Computed values

compound & space group & method & cell volume per atom [A^3/atom] \\
\hline
NaLuSe2 & R-3m & r2SCAN meta-GGA & 24.5 \\